Computed values

rev-vdW-DF2//r2SCAN+rVV10 gives the reaction Hf(NMe2)4 → HfC8H24N4(H)* (in which the surface's O-H bond parts, with what it took from the surface in brackets; Hf(NMe2)4 = tetrakis(dimethylamido)hafnium) at a full inhibitor layer of iodoethane (bound by EtI → C2H5* + I*; 1.7 per nm²) on a-HfO₂ slab with 6.7 surface OH per nm² (1.19 nm² supercell) (remark: not checked against measurements; one patch of a glass that a learned potential made; other bonds change too) a reaction energy to the adsorbed products, relative to the separated reactants of -1.80 eV.
r2SCAN+rVV10 predicts that the band of the bend of CH bonded to two C and Hf (mixed with the C-C stretch of CH bonded to two C and Hf; the 4th highest in wavenumber of 6 such; 2 modes per cell) at the reacting site after the step Si-H* + HfCp(NMe2)3 → Si-Hf(C5H5)(NMe2)2* + HNMe2 on Si(100)-(2×1):H with one H bonded to each Si of every dimer (cell area 1.2 nm²) (remark: the product may have lower forms) has a share of the assigned vibration in the band of 58 %.
r2SCAN on r2SCAN+rVV10 geometries predicts that intact adsorbed ZrCl4 on amorphous SiO₂ surface with OH at an areal density of 4.1 nm⁻² (coverage = 0.69/nm2) (remark: one small patch, and a learned potential made the glass; the surface is metastable, as it has a lower form) has a change in the vacuum energy level from the adsorbate-free to the adsorbate-covered surface of 0.74 eV.
ωB97M-V//ωB97X-D3(BJ) gives the gas-phase dissociative ionization e⁻ + IrFCl → IrCl + F⁺ + 2 e⁻ (remark: not checked against measurements) a thermochemical onset at 0 K of 22.05 eV.
HSE06+D3(BJ) gives an Al2=O• dangling bond near the a-Al₂O₃/1L MoS₂ interface (within non-crystalline Al₂O₃, 1.7 Å from interface no. 1) (remark: one site in one model; the glass itself may hold the carrier; this method missed its lab check) a thermodynamic charge transition level ε(0/-1) relative to the valence band maximum of monolayer MoS₂ of 0.14 eV.
rev-vdW-DF2 gives the reaction Ru(dmpd)* + O* → Ru(CH3C(CH2)CC(CH2)CH3)* + OH* on Ru(10-11) (dmpd: 2,4-dimethylpentadienyl) (remark: this method puts whole depositions too far uphill) a reaction energy for separately adsorbed reactants and products of 0.36 eV.
rev-vdW-DF2 predicts that the dissociation of adsorbed SiCl₄ into adsorbed SiCl₃ and Cl on Mo(321) (remark: this method missed its lab check; further bonds break past the saddle) has a forward barrier E_a,fwd, referenced to the adsorbed reactant of 0.02 eV and a transition-state energy relative to the gas-phase reactant of -0.76 eV.
one-shot HSE06 on r2SCAN+rVV10 orbitals and geometries gives a free-standing (110) film of 4 cation layers cut from rutile (P42/mnm) TiO2 (2×1 cell, with 1 × (O replaced by 2 F) on each face per 38 Å² cell) (remark: this method missed its lab check; the k-mesh can miss a band edge) a mean bulk-based ionization potential (IP) of the top and bottom surfaces of 8.75 eV.
harmonic transition-state theory on optB88-vdW//rev-vdW-DF2 gives the reaction Ti(CH3)Cl3* + SiH3* → Ti(CH3)Cl2* + SiH3Cl* on Si-terminated C49-TiSi2(021) (axes a < c < b) (remark: the same calculation in rev-vdW-DF2 missed its lab check on barriers; the barrier may be too low, as DFT didn't follow the whole path; DFT didn't follow the whole path) a log10 of the forward rate coefficient in s⁻¹ per surface site at 200 °C, for unit coverages of the reactants of -2.6, a log10 of the forward rate coefficient in s⁻¹ per surface site at 300 °C, for unit coverages of the reactants of -0.3 and a log10 of the forward rate coefficient in s⁻¹ per surface site at 400 °C, for unit coverages of the reactants of 1.3.
r2SCAN + harmonic transition-state theory predicts that a near-interface Si dangling bond backed by three O, SiO₂ on Si₀.₇₅Ge₀.₂₅(001) strained to Si (3.6 Å into the amorphous SiO2 from interface 2, total charge +1, reaction: Si-H + H on an anion → bare Si + H2) (remark: one path at one site in one model; only H's modes are counted; no tunnelling; the same calculation in HSE06 missed its lab check) has a H/D KIE for the forward step at 125 °C of 4.1, a H/D KIE for the forward step at 400 °C of 2.5, a H/D KIE for the reverse step at 125 °C of 1.7 and a H/D KIE for the reverse step at 400 °C of 1.8.
r2SCAN with a full core hole gives an O atom (neighbours Ga at 1.85 Å (which has 4 O), Zn at 1.93 Å (4 O), In at 2.11 Å (5 O), Zn at 2.41 Å (5 O)) in low-density amorphous structure of InGaZnO₄ at 5.53 grams per cubic centimetre (defect-free, melt-quenched sample 2, broadened by 1 eV, energy scale aligned to the experimental peak of ZnO) (remark: such values missed their lab check; a learned potential made the glass) a X-ray absorption onset E_onset at the O K edge (0.25 Mb criterion) of 532.08 eV, an O K-edge XAS intensity-weighted average energy (IWAE, 528–548 eV) of 538.67 eV, a 1st peak energy in O K-XANES (of 3 peaks) of 533.5 eV, a photon energy of O K-edge absorption peak 2 of 3 of 536.7 eV and a photon energy at the 3rd of 3 O K-edge absorption maxima of 540.0 eV.
LAK predicts that CaAg₂Ge₂ [No. 139] (r2SCAN-relaxed structure) has a (ρ₀λ)_a, constant mean free path of 18.5 ×10⁻¹⁶ Ω m², a resistivity–mean free path product for transport along c, constant-λ approximation of 12.4 ×10⁻¹⁶ Ω m² and a resistivity-mean free path product ρλ in the constant-λ approximation (from the orientationally averaged conductivity) of 15.9 ×10⁻¹⁶ Ω m².
transition-state theory on RPBE//r2SCAN+rVV10 predicts that the reaction Sn (second layer) + Si (top layer) → Sn (top layer) + Si (second layer) (direct exchange between the top two layers; the two bonded atoms swap places directly, with no adatom or vacancy to help) on Si(001)-(2×1):Cl at an in-plane strain of +3.0% (2.51 nm² surface cell) (remark: not checked against measurements) has a base-10 logarithm of the barrier-crossing rate constant in s⁻¹ at 400 °C of -9.4, a base-10 logarithm of the barrier-crossing rate constant in s⁻¹ at 600 °C of -4.2, a base-10 logarithm of the barrier-crossing rate constant in s⁻¹ at 800 °C of -0.9 and a base-10 logarithm of the barrier-crossing rate constant in s⁻¹ at 1000 °C of 1.4.
HSE06 on r2SCAN geometries gives a Zn atom (bonded to 4 O at 1.91 to 2.05 Å) in amorphous In-Ga-Zn-O (In:Ga:Zn = 5:1:6) (quenched sample no. 3, free of defects) (remark: such values missed their lab check; a learned potential made the glass) a C_Q(⁶⁷Zn) of -20.6 MHz.
DD-RSH-CAM gives substitutional Bi on the Si site in beta-silicon nitride (remark: spin-orbit coupling matters here, and is left out; this method missed its lab check) a (+1/-1) thermodynamic transition level above the valence band edge of 2.78 eV, a (+1/-1) thermodynamic transition level below the conduction band edge of 4.10 eV, a (-1/-2) thermodynamic transition level above the valence band edge of 5.58 eV, a (-1/-2) thermodynamic transition level below the conduction band edge of 1.30 eV, a (-2/-3) thermodynamic transition level above the valence band edge of 5.85 eV and a (-2/-3) thermodynamic transition level below the conduction band edge of 1.04 eV.
PBE0-D3(BJ)//ωB97X-D3(BJ) predicts that the gas-phase dissociative ionization e⁻ + ZnH(OiPr) → ZnH⁺ + OiPr + 2 e⁻ (remark: not checked against measurements) has a thermochemical onset at 0 K of 11.52 eV.
r2SCAN+rVV10 gives wurtzite AlN with Ca on 8.33% of the cation sites and Zr on 8.33% of the cation sites ((0001) film at +1% biaxial strain, one quasi-random Al40Ca4Zr4N48 cell) a mean Born effective charge of Al, ⊥ c of 2.58 e, a Z*_33(Al), mean, with axis 3 along c of 2.73 e, a mean Born effective charge of Ca, ⊥ c of 2.14 e, a Z*_33(Ca), mean, with axis 3 along c of 2.34 e, a mean Born effective charge of Zr, ⊥ c of 3.82 e and a Z*_33(Zr), mean, with axis 3 along c of 4.26 e.
binary-encounter-Bethe (BEB) theory on Hartree-Fock orbitals with an ωB97M-V threshold predicts that gaseous GeF3(NH2) (name: aminotrifluorogermane) (remark: not checked against measurements) has a total electron ionization cross section at 100 eV of 7.28 Å², a total electron ionization cross section at 200 eV of 6.56 Å², a total electron ionization cross section at 500 eV of 4.26 Å² and a total electron ionization cross section at 1000 eV of 2.69 Å².
RPBE on r2SCAN geometries predicts that an Ga atom dissolved interstitially in amorphous W₂N (atom relaxed after insertion at the largest voids, unweighted mean over sites) (remark: the same calculation in r2SCAN missed its lab check; a learned potential made the glass; some hops end in hardly any well; the glass settled further at some sites; single hops understate the barrier to diffusion) has a lowest single-hop migration barrier of 0.93 eV and a dissolution energy at the saddle point of the lowest-barrier hop, relative to bulk Ga of 1.41 eV.
r2SCAN+rVV10 gives the reaction Si-O + HF → Si-F + H-O of one molecule with one Si-O bond in amorphous organosilicate dielectric (SiCOH) averaging 0.33 methyl groups per silicon atom (simulated as Si₃₀C₁₀O₅₅H₃₀) (single typical site: bond length 1.6 Å, Si under attack with 4 O neighbors, departing O with 2 Si neighbors and a bond angle of 164°) (remark: the glass is a bond-switching model; the highest of 2 saddles; a higher saddle may lie on the way) a zero-point energy correction to the transition-state energy relative to the free gas and the empty glass of 0.02 eV.
transition-state theory with Eckart tunneling on ωB97M-V//ωB97X-D3(BJ) gives the insertion channel of the gas-phase GeH₂ + GeH₄ reaction leading to GeH₃GeH₃ (remark: this method missed its lab check on rates; part of the path wasn't followed, so the barrier may be higher; overstated, as the saddle lies below the reactants; may be far slower at low pressure) a log10 k at 100 °C (high-pressure limit, k in cm³ molecule⁻¹ s⁻¹) of -10.4, a log10 k at 200 °C (high-pressure limit, k in cm³ molecule⁻¹ s⁻¹) of -10.9, a log10 k at 300 °C (high-pressure limit, k in cm³ molecule⁻¹ s⁻¹) of -11.2 and a log10 k at 400 °C (high-pressure limit, k in cm³ molecule⁻¹ s⁻¹) of -11.3.
r²SCAN gives an O atom (bonded to 3 In and 1 Ga; to 2 In and 1 Ga without the defect; 2.74 Å from the defect) at an O vacancy holding one H (charge -1; as H on metal; the missing O was bonded to 2 In and 1 Ga; nearest metals Ga at 1.6 Å, In at 1.9 Å, In at 2.3 Å, In at 3.2 Å and Zn at 3.3 Å) in amorphous In-Ga-Zn-O (In:Ga:Zn = 1:2:1) (remark: such values missed their lab check; a learned potential made the glass; metals trap two of the electrons, and in HSE06 such forms are almost never as stable as charge +1) a ¹⁷O quadrupolar coupling constant C_Q of 2.41 MHz and a η_Q of 0.46.
r²SCAN gives a Zn atom (bonded to 5 O at 1.93 to 2.13 Å) in amorphous In-Zn oxide (In:Zn = 1:1) (defect-free, quenched sample 3) (remark: such values missed their lab check; a learned potential made the glass) a C_Q(⁶⁷Zn) of 9.1 MHz and a η_Q of 0.87.
r²SCAN predicts that Mo_Al-V_Al pair in Mo₃Al [No. 223] (remark: this method missed its lab check on diffusion in compounds) has an effective formation energy at 300 °C and exact stoichiometry of 4.43 eV.